{"formula": "Ba2AgAuAs2", "sg": "P-6m2", "case": "neutral Ag vacancy, 24-atom cell, from the pure elements", "xc": "LDA", "remark": "doubtful: it includes the strain energy of another functional's geometry", "E_form [eV]": 0.81}
{"formula": "delafossite PdCoO2(11-20) slab", "sg": "R-3m", "case": "8.4 Å film", "xc": "LDA", "remark": "doubtful: it includes the strain energy of another functional's geometry", "surface energy σ [J m-2]": 2.05}
{"formula": "tetragonal PbSn4SeTe4(100) slab", "sg": "I4/mmm", "case": "6.6 Å film", "xc": "r²SCAN", "calculated E_gap [eV]": 0.00}
{"formula": "tetragonal GaAlAsSb", "sg": "P-4m2", "case": "neutral arsenic-on-gallium antisite defect, 32-atom cell, from the pure elements", "xc": "r²SCAN", "E_form [eV]": 1.86}
{"formula": "hexagonal Mg2Tl", "sg": "P-62m", "xc": "r²SCAN", "V/N [Å³/atom]": 23.1}
{"formula": "tetragonal Pd4NiAl5", "sg": "P4/mmm", "xc": "BEEF-vdW", "remark": "doubtful: it includes the strain energy of another functional's geometry", "E_f [eV atom⁻¹]": -0.78}
{"formula": "hexagonal CrNi5(10-10) slab", "sg": "P-62m", "case": "7.4 Å film", "xc": "r²SCAN", "calculated E_gap [eV]": 0.00}
{"formula": "half-Heusler NaCdAs(110) slab", "case": "18.4 Å film", "xc": "HISS", "calculated minimum direct band gap [eV]": 0.809}